crystal, case, method, distance from the Ru centre to the nearest ligand C atom [Å], maximum centre-to-ligand Ru–C distance [Å], C-Ru-C2H4 angle [degrees]
gaseous Ru(C2H4)(CO)⁻, "doublet, anion of: carbonyl(ethylene)ruthenium", ωB97X-D3(BJ), 1.829, 2.172, 137